Calculated properties

1. SnZnNbTi (Pmmm, No. 47), neutral tin on the zinc site, simulation box of 32 atoms: optPBE-vdW DOS within ~0.4 eV of EF 0.536 states/eV per atom
2. Nb₃TiC₂As₂ (P3m1, No. 156), (112̄0)-oriented surface, thickness t = 4.9 Å: DFT (PBEsol) work function φ 4.13 eV
3. Sr2Pt4CuAl3 (P-4m2), Li substituting for Cu, 1 in 4: DFT (PBEsol) DOS within ~0.4 eV of EF 0.447 states/eV per atom
4. CoPTe (P2₁3, No. 198): mTASK calculated direct band gap 1.045 eV